Calculated properties

formula & space group & system & method & calculated maximum gap around the Fermi energy [eV] & calculated HOMO-LUMO gap [eV] \\
\hline
fergusonite lutetium niobate & - & - & TASK & 4.498 & 4.498 \\
MgIn2Se4 & P-42m & Sb substituting for Se, 1 in 16 & r2SCAN & 0.830 & 0.830 \\
In₂Ga₄AlAs₇ & R3m, rhombohedral & neutral antisite Al on the Ga sublattice (site 1 of 4), 56-atom supercell & GW (G0W0@r²SCAN) & 0.925 & 0.925 \\
Pb₇Se₄Te₃ & Immm, orthorhombic & neutral vacant Te site (site 1 of 2), 28-atom supercell & HSE06 & 0.218 & 0.218 \\
Cu₆TaVTe₈ & P4̄m2, tetragonal & neutral vacant Cu site (site 1 of 3), 32-atom supercell & PBEsol & 0.617 & 0.000 \\
Ca₂GeP₂ & Cmc2₁, orthorhombic & neutral antisite Ca on the Ge sublattice, 30-atom supercell & HSE06 & 0.816 & 0.816 \\
GeSi₁₁ & P31m, trigonal & Sb substitutional on Si (site 5 of 5), 1 out of 66 & MGGAC & 1.035 & 0.000 \\
MgPb₃S₃Se & P1, triclinic & neutral vacant Pb site (site 1 of 3), 32-atom supercell & optB86b-vdW & 1.024 & 0.000 \\